First-principles data

| compound | symmetry | functional | remark | electron effective mass [m0] |
|---|---|---|---|---|
| Al6P2AsSb3 | P3m1 | GGA-PBEsol | doubtful: the gap is so narrow that the bands may be inverted | 0.37 |
| NaPbIrH6 | P3m1 | rSCAN | - | 0.65 |
| Zn2SnTe2Se2 | P2 | HISS+SOC | - | 0.22 |
| Sc2GaCu3O6 | C2/m | r²SCAN | doubtful: two programs disagree under PBEsol | 0.69 |